Simulation summary

We ran RPBE on rescaled r²SCAN geometries on a freestanding 0.48-nm-thick (110)-oriented thin film of ScAl [Pm-3m] (2 atomic layers) (remark: not checked against measurements) and found that its excess energy over the bulk crystal (0 K) is 0.583 eV/atom and its excess energy per nominal surface area (0 K) is 1.14 J/m².
When tungsten-doped cubic-phase SrTiO<sub>3</sub> (Pm-3m) (W on 3.7% of Ti sites, 6.2×10²⁰ W atoms per cm³) (periodic array of neutral dopants, at the undoped r2SCAN lattice, no spin-orbit coupling) is calculated with LAK on r²SCAN geometries (remark: not checked against measurements), the Fermi level above the conduction band edge (undoped host with as many electrons in jellium) is 0.164 eV.
We ran harmonic transition-state theory on optB88-vdW//rev-vdW-DF2 on the reaction CH3CH2CH2C* → CH3CH2CHC* + H* on Si/Ti-terminated C54-TiSi2(131) (axes a < b < c) (remark: the same calculation in rev-vdW-DF2 missed its lab check on barriers) and found that its log10 of the forward rate constant in s⁻¹ (200 °C) is 6.9, its log10 of the forward rate constant in s⁻¹ (300 °C) is 8.2, its log10 of the forward rate constant in s⁻¹ (400 °C) is 9.0 and its log10 of the backward rate constant in s⁻¹ (300 °C, per site at unit coverages) is 8.6.
When Ta(CH<sub>3</sub>)<sub>3</sub>Cl<sub>2</sub> + HCOOH → Ta(HCOO)(CH<sub>3</sub>)<sub>2</sub>Cl<sub>2</sub> + CH<sub>4</sub> (gas-phase protonolysis) is calculated with transition-state theory with Eckart tunneling on CCSD(T)//ωB97X-D3(BJ) (remark: the same calculation in ωB97M-V missed its lab check on rates; its basis overbinds saddles with such heavy atoms, so the barrier is probably too low), the log10 of the rate constant in cm³ molecule⁻¹ s⁻¹ (100 °C, high-pressure limit) is -16.6, the log10 of the rate constant in cm³ molecule⁻¹ s⁻¹ (200 °C, high-pressure limit) is -16.3, the log10 of the rate constant in cm³ molecule⁻¹ s⁻¹ (300 °C, high-pressure limit) is -16.1 and the log10 of the rate constant in cm³ molecule⁻¹ s⁻¹ (400 °C, high-pressure limit) is -16.0.
We ran DD-PBE0 on r²SCAN geometries on a single interstitial Li atom in a-HfO<sub>2</sub> (Fermi level at mid-gap) (remark: not checked against measurements; a learned potential made the glass) and found that its most stable charge state is 1 e.
We ran RPBE//r²SCAN+rVV10 on the etch step (*N)2(*NH)SiF + HF(g) + HF(g) → (*N)2SiF2 + *NH2 + HF(g) (HF breaking the Si-N back bond (to *NH), with a second HF as the proton's relay) on a-Si<sub>3</sub>N<sub>4</sub> surface model with 4.3 NH<sub>2</sub> sites and 4.3 NH sites per nm² (at the Si that starts bonded to F at 1.61, N at 1.70, N at 1.78 and N at 1.82 Å, whose 1.70 Å bond breaks, 1.16 nm² cell) (remark: r2SCAN+rVV10 missed its lab check on barriers; a higher saddle may lie on the way; its edge-sharing tetrahedra may be unusually reactive; one patch of a glass that a learned potential made; one site of one small amorphous model; the path runs on past a lower adduct; the saddle covers only a later part of the step; the saddle covers only part of the step; the surface is metastable, as it has a lower form) and found that its reverse barrier (from an intermediate) is 0.34 eV.
When Ni [Fm-3m] (in tension along [111], other stresses relaxed) is calculated with DFT-PBEsol, the strain energy (at 1% tensile strain) is 1.3 meV/atom, the strain energy (at 2.5% tensile strain) is 7.3 meV/atom, the strain energy (at 5% tensile strain) is 27.4 meV/atom, the strain energy (at 7.5% tensile strain) is 58.2 meV/atom, the strain energy (at 10% tensile strain) is 97.6 meV/atom and the strain energy (at 12.5% tensile strain) is 143.9 meV/atom.
When the lithium–vacancy complex (Li<sub>Al</sub>–V<sub>N</sub>) in 2H-AlN (charge -2, spin 1/2, about Cs symmetry, nucleus: N with 3 Al at 1.83 Å and 1 Li at 2.02 Å, 4.87 Å from the atom with the most spin) is calculated with DD-PBE0 on HSE06 geometries, the isotropic ¹⁴N hyperfine coupling a is 3.47 MHz, the axial ¹⁴N hyperfine coupling b (A∥ = a + 2b) is 0.30 MHz, the quadrupole coupling eQVzz/h of ¹⁴N is -0.49 MHz and the net spin on the atom (in its Voronoi cell) is 0.006 electrons.
When the aluminum–nitrogen complex (Al<sub>In</sub>–N<sub>O</sub>) in c-In<sub>2</sub>O<sub>3</sub> (charge +2, spin 1/2, on the In site with 6 O at a mean 2.19 Å, about C1 symmetry, nucleus: Al with 4 O at 1.85 to 1.96 Å and 1 N at 1.91 Å, part of the defect, 1.91 Å from the atom with the most spin) is calculated with DD-PBE0 on HSE06 geometries, the quadrupole coupling eQVzz/h of ²⁷Al is -5.26 MHz and the net spin on the atom (in its Voronoi cell) is 0.001 electrons.
When hafnium on the silicon site near the HfO<sub>2</sub>/silicon(001) interface (0.4 Å into the amorphous HfO2 from interface 2, the lower (001) face of Si against HfO2, at a site bonded to 2 O + 2 Si, Fermi level at the VBM of Si, against hcp Hf and Si) is calculated with DFT-HSE06 (remark: one site in one model; includes a wider rearrangement of the stack; not converged with the cell's size; a hybrid's energy for a metal is a doubtful reference; not checked against measurements), the formation energy (charge +2) is -0.74 eV.
We ran ωB97M-V with measured sublimation enthalpies on the reaction Rh(EtCp)(chd)(g) + 2 chd(g) → Rh(s) + 3 C6H6(g) + 7/2 C2H2(g) + 4 H2(g) (chd: 1,3-cyclohexadiene) (remark: this method missed its lab check) and found that its reaction enthalpy at 298 K is 6.68 eV.
We ran HSE06 on r²SCAN geometries on an O atom (bonded to 1 In and 3 Ga; to 1 In and 2 Ga without the defect; 2.41 Å from the defect) at interstitial H (charge -1; as H on metal; nearest metals Ga at 1.6 Å, Ga at 1.6 Å, Ga at 2.5 Å, Ga at 3.1 Å and Ga at 3.3 Å) in amorphous indium gallium zinc oxide with an atomic ratio of In:Ga:Zn = 1:4:1 (remark: such values missed their lab check; a learned potential made the glass; usually not the lowest form at this charge; includes a lasting rearrangement of the glass) and found that its quadrupole coupling C_Q of ¹⁷O is 3.19 MHz.
When a native oxygen interstitial (O<sub>i</sub>) in o-HfO<sub>2</sub> [Pca2<sub>1</sub>] (net spin 0 μB at charge +2 and 1 μB at charge +1, in a metastable form at charge +1) is calculated with DD-r²SCAN (remark: a lower electronic state was found; one charge is never the lowest (negative U); the carrier changes its orbital on the way; such barriers missed their lab check, and real ones can be far lower), the Marcus capture barrier (electron capture at charge +2) is 0.19 eV, the classical capture barrier from the configuration-coordinate curves (hole capture at charge +1) is 0.01 eV and the Marcus capture barrier (hole capture at charge +1) is 0.04 eV.
When the first transition state for Ti–O bond cleavage in Ti(OH)F<sub>2</sub>-OTi(OH)<sub>3</sub> (TiO<sub>2</sub> cluster model) by H<sub>3</sub>PO<sub>4</sub> in water (3 further explicit waters, etchant at 1 mol/L, a path on which the metal first binds the new group; at this point: Ti-O forms) is calculated with ωB97M-V/SMD//B3LYP-D4, the Ti-O Wiberg bond order (bond to the leaving group) is 0.82, the intrinsic atomic orbital charge on the central Ti is 1.59 e, the intrinsic atomic orbital charge on the leaving O is -0.69 e and the Ti-O Wiberg bond order (forming bond) is 0.10.
We ran PW6B95-D3(BJ)//ωB97X-D3(BJ) on GaH<sub>2</sub>(CH<sub>3</sub>) + H<sub>2</sub> → GaH<sub>3</sub> + CH<sub>4</sub> (gas-phase protonolysis) (remark: the same calculation in ωB97M-V missed its lab check on activation energies) and found that its activation enthalpy at 298 K (from separated reactants, singlet path) is 128.5 kJ/mol.
We ran LAK ΔSCF on r²SCAN geometries on a W atom (bonded to 1 O at 2.09 Å, 6 W at 2.50 to 3.14 Å and 1 La at 3.41 Å; bonded to the added La; in the electrode's outer plane that the polarization points towards) at La on Hf's site (2.4 Å into the orthorhombic Hf0.5Zr0.5O2 from the electrode's outer plane that the polarization points towards) in a stack of orthorhombic Hf0.5Zr0.5O2 between W(001) electrodes (remark: atoms' shifts narrowly missed their lab check; one small model of the interface) and found that its core-level W 4f binding-energy shift (relative to the same atom without the defect) is -0.12 eV.
When the chlorine interstitial (Cl<sub>i</sub>) in TiAlN<sub>2</sub> [I4<sub>1</sub>/amd] (Cl takes a site of N and pushes that atom out, under 1 bar of Cl2, if no compound forms) is calculated with PBEsol on rescaled r²SCAN geometries (remark: not checked against measurements; the small cell strains the interstitial, raising its energy), the log10 of the solubility in Cl atoms per host atom (100 °C) is -100.3, the log10 of the solubility in Cl atoms per host atom (400 °C) is -57.6 and the log10 of the solubility in Cl atoms per host atom (800 °C) is -37.8.
We ran r²SCAN on an unrelaxed geometry taken from a crystal on gaseous Os(C8H10O)(acac)2 (C8H10O has SMILES C1=CC2CC=CC(C1)O2) (from the crystal with space group P-1, 2 formula units per primitive cell, hypothetical packing copied from the Ru analogue) and found that its energy of the S = 1 state relative to the S = 0 state is 229 kJ/mol.
When the gas-phase ligand exchange SnH3(CH3) + SiH4 → SnH4 + SiH3CH3 is calculated with ωB97X-D3(BJ), the Sn-C distance (reacting bond in the first reactant) is 2.13 Å, the Sn-C Mayer bond order (reacting bond in the first reactant) is 1.04, the Hirshfeld charge on the Sn in the first reactant is 0.39 e, the Si-H distance (reacting bond in the second reactant) is 1.48 Å, the Si-H Mayer bond order (reacting bond in the second reactant) is 0.96 and the Hirshfeld charge on the Si in the second reactant is 0.29 e.
We ran r²SCAN+rVV10//rev-vdW-DF2 on the surface reaction NH<sub>2</sub>(ads) + O(ads) → NH(ads) + OH(ads) on Al/Ru-terminated RuAl(110) (remark: the same calculation in rev-vdW-DF2 missed its lab check; the slab's lower magnetic state isn't used) and found that its activation barrier from the separately adsorbed reactants is 0.93 eV.
When interstitial Fe in CuAu-ordered GaAlAs2 [P-4m2] (an ordered alloy) is calculated with r²SCAN with HSE06 band edges (remark: a lower state may be missing), the lowest stable charge is 0.00 e.
When a Ga atom (bonded to 4 O; 3.95 Å from the defect) at an O vacancy (charge 0; the missing O was bonded to 1 In and 3 Zn; nearest metals In at 1.4 Å, Zn at 1.9 Å, Zn at 2.0 Å, Zn at 2.2 Å and Zn at 3.2 Å) in amorphous indium gallium zinc oxide with an atomic ratio of In:Ga:Zn = 2:1:3 is calculated with DFT-r2SCAN (remark: such values missed their lab check; a learned potential made the glass), the quadrupole coupling C_Q of ⁷¹Ga is 13.0 MHz and the field-gradient asymmetry η is 0.42.
When interstitial Al in wurtzite ZnO [P63mc] (charge +3, no free-carrier scattering, 1e20 defects/cm³) is calculated with r²SCAN + T-matrix and Boltzmann transport (remark: this method missed its lab check on dopants that give free carriers; the defect's scattering is probably a little low; rough, as an atom is too loosely held to be harmonic; its structure depends on the supercell's size), the mean phonon-defect scattering rate from the force-constant change alone (1.5 THz) is 93 ns⁻¹, the mean phonon-defect scattering rate from the force-constant change alone (2 THz) is 120 ns⁻¹, the mean phonon-defect scattering rate from the force-constant change alone (3 THz) is 130 ns⁻¹ and the mean phonon-defect scattering rate from the force-constant change alone (4 THz) is 160 ns⁻¹.
We ran RPBE on the silver–vacancy complex (Ag<sub>Zr</sub>–V<sub>Zr</sub>) in cubic ZrN (in the lowest form on its migration path) (remark: a rival form or path lies close; not checked against measurements) and found that its relaxation volume is -0.5 Å³.